Nb2MoCo (Fm-3m), (110) surface, 6.6 Å film by PBEsol+DMFT -> largest lasting moment of a d shell in the paramagnet 0.768 μB, largest instantaneous moment of a d shell 1.775 μB, mass enhancement of the quasiparticles 1.460
Cr5Pt3 (Cmmm), Al substituting for Pt (next to 8 Cr and 4 Pt), 1 in 12 by PBEsol+DMFT (remark: doubtful: the result may owe much to the strain of another method's geometry) -> largest lasting moment of a d shell in the paramagnet 1.858 μB, largest instantaneous moment of a d shell 2.743 μB
intermetallic Ru2CuAl3 (P4/mmm), (101) surface plane, 11.4 Å thick by PBEsol+DMFT -> largest lasting moment of a d shell in the paramagnet 0.197 μB, largest instantaneous moment of a d shell 1.452 μB, mass enhancement of the quasiparticles 1.158
intermetallic FeCo5Zn2 (I4/mmm) by PBEsol+DMFT -> largest lasting moment of a d shell in the paramagnet 2.275 μB, largest instantaneous moment of a d shell 2.585 μB
magnesium cobalt fluoride (MgCoF5) (C2/c) by PBEsol+DMFT (remark: not the ground state) -> largest lasting moment of a d shell in the paramagnet 3.807 μB, largest instantaneous moment of a d shell 3.829 μB
tungsten molybdenum oxide (W4MoO12) (I4/mmm) by PBEsol+DMFT -> largest lasting moment of a d shell in the paramagnet 1.423 μB, largest instantaneous moment of a d shell 1.885 μB
CoNi (P-6m2), (11-20) surface, 6.1 Å film by PBEsol+DMFT -> largest lasting moment of a d shell in the paramagnet 1.646 μB, largest instantaneous moment of a d shell 1.885 μB, mass enhancement of the quasiparticles 3.476
NaMnBi (P4/nmm) by PBEsol+DMFT -> largest lasting moment of a d shell in the paramagnet 4.645 μB, largest instantaneous moment of a d shell 4.684 μB
intermetallic NiCu4, (110) surface slab, thickness ≈ 8 Å, indexed as {210} in the underlying cubic cell, Co substituted for the outermost Cu by PBEsol+DMFT -> largest lasting moment of a d shell in the paramagnet 1.794 μB, largest instantaneous moment of a d shell 1.915 μB
intermetallic Ti8V3CrIr4 (Pm-3m) by PBEsol+DMFT -> largest lasting moment of a d shell in the paramagnet 1.317 μB, largest instantaneous moment of a d shell 2.244 μB, mass enhancement of the quasiparticles 1.951
intermetallic Co2Ga2Sn (P-3m1), (0001) surface plane, 4.9 Å thick by PBEsol+DMFT -> largest lasting moment of a d shell in the paramagnet 0.239 μB, largest instantaneous moment of a d shell 1.401 μB, mass enhancement of the quasiparticles 1.391
intermetallic VCr5 (Cmmm) by PBEsol+DMFT -> largest lasting moment of a d shell in the paramagnet 0.133 μB, largest instantaneous moment of a d shell 1.941 μB, mass enhancement of the quasiparticles 1.232
intermetallic Y2Pt4InAl, (10-10) surface slab, t ≈ 8 Å, outermost Pt atoms replaced with Ni by PBEsol+DMFT -> largest lasting moment of a d shell in the paramagnet 0.166 μB, largest instantaneous moment of a d shell 0.979 μB, mass enhancement of the quasiparticles 1.292
cubic perovskite BaNbO3 (Pm-3m) by PBEsol+DMFT -> largest lasting moment of a d shell in the paramagnet 0.194 μB, largest instantaneous moment of a d shell 1.485 μB
intermetallic TaCo2Ni (I-4m2), (100) surface plane, 3.6 Å thick by PBEsol+DMFT -> largest lasting moment of a d shell in the paramagnet 0.398 μB, largest instantaneous moment of a d shell 1.519 μB, mass enhancement of the quasiparticles 1.594
GeCr2VSeS5 (P1) by PBEsol+DMFT -> largest lasting moment of a d shell in the paramagnet 3.006 μB, largest instantaneous moment of a d shell 3.264 μB
barium iron tantalum oxide (Ba2FeTaO6) (Fm-3m) by PBEsol+DMFT (remark: not the ground state) -> largest lasting moment of a d shell in the paramagnet 4.717 μB, largest instantaneous moment of a d shell 4.743 μB
inverse perovskite Ti3InN by PBEsol+DMFT -> largest lasting moment of a d shell in the paramagnet 0.273 μB, largest instantaneous moment of a d shell 1.615 μB
Cr2GaC MAX phase by PBEsol+DMFT -> largest lasting moment of a d shell in the paramagnet 0.373 μB, largest instantaneous moment of a d shell 1.951 μB
barium manganese nickel phosphide (BaMnNiP2) (I-4m2), Cd substitutional on Mn, 1 out of 5 by PBEsol+DMFT -> largest lasting moment of a d shell in the paramagnet 1.037 μB, largest instantaneous moment of a d shell 2.210 μB
calcium copper fluoride (CaCuF5) (P-1) by PBEsol+DMFT (remark: not the ground state) -> largest lasting moment of a d shell in the paramagnet 1.806 μB, largest instantaneous moment of a d shell 1.851 μB
yttrium manganese nickel phosphide (Y2MnNi4P3) (P-4m2), Fe substitutional on Mn, 1 out of 4 by PBEsol+DMFT -> largest lasting moment of a d shell in the paramagnet 3.434 μB, largest instantaneous moment of a d shell 3.601 μB
barium vanadium sulfide (Ba2VS4) (I4/mmm), Fe substitutional on vanadium, 1 out of 5 by PBEsol+DMFT -> largest lasting moment of a d shell in the paramagnet 2.900 μB, largest instantaneous moment of a d shell 3.062 μB
MnBiS2Br (C2/m) by PBEsol+DMFT (remark: not the ground state) -> largest lasting moment of a d shell in the paramagnet 4.838 μB, largest instantaneous moment of a d shell 4.855 μB
CoNi2Al2, (001) film, about 7 Å thick (on the ordered crystal's own axes), with Ag for the outermost Ni by PBEsol+DMFT -> largest lasting moment of a d shell in the paramagnet 0.249 μB, largest instantaneous moment of a d shell 1.323 μB, mass enhancement of the quasiparticles 1.392
MnSn4Te5 (I4) by PBEsol+DMFT (remark: not the ground state) -> largest lasting moment of a d shell in the paramagnet 4.776 μB, largest instantaneous moment of a d shell 4.801 μB
intermetallic MoAl (Fd-3m), (001) surface plane, 4.6 Å thick by PBEsol+DMFT -> largest lasting moment of a d shell in the paramagnet 0.457 μB, largest instantaneous moment of a d shell 1.928 μB, mass enhancement of the quasiparticles 1.297
ilmenite-type ZnTiO3 (R-3) by PBEsol+DMFT -> largest lasting moment of a d shell in the paramagnet 0.046 μB, largest instantaneous moment of a d shell 1.172 μB
manganese palladium oxide (MnPdO4) (P21/c), Cu substitutional on Pd, 1 out of 6 by PBEsol+DMFT -> largest lasting moment of a d shell in the paramagnet 2.885 μB, largest instantaneous moment of a d shell 3.100 μB
inverse Heusler Mn2CoGa (F-43m) by PBEsol+DMFT -> largest lasting moment of a d shell in the paramagnet 2.590 μB, largest instantaneous moment of a d shell 2.985 μB
chromium molybdenum vanadium nitride (Cr2MoVN4) (P-6m2), Al substitutional on Cr, x_Al = 25% by PBEsol+DMFT -> largest lasting moment of a d shell in the paramagnet 0.714 μB, largest instantaneous moment of a d shell 2.013 μB
Sr2Ni2GeSi (P4mm) by PBEsol+DMFT -> largest lasting moment of a d shell in the paramagnet 0.063 μB, largest instantaneous moment of a d shell 0.981 μB, mass enhancement of the quasiparticles 1.132